First-principles data

| compound | system | theory | remark | orientationally averaged effective hole mass (harmonic average) [mₑ] |
|---|---|---|---|---|
| cubic potassium bismuthide | in the unit cell of K₃Sb | PBEsol | doubtful | 0.248 |